A Zn atom (bonded to 4 O; to 5 O without the defect; 3.33 Å from the defect) at an O vacancy holding two H (charge +2; as one H on metal and a hydroxyl; the missing O was bonded to 1 In, 1 Ga and 2 Zn; nearest metals Ga at 1.9 Å, Zn at 2.1 Å, Zn at 2.5 Å, In at 2.6 Å and Ga at 3.5 Å) in amorphous InGaZnO₄ cooled from the melt at 3 K/ps was studied in DFT (r2SCAN) (remark: such values missed their lab check; a learned potential made the glass; includes a lasting rearrangement of the glass), where its QCC C_Q for Zn-67 equals 25.2 MHz and its asymmetry parameter η of the electric field gradient tensor equals 0.61.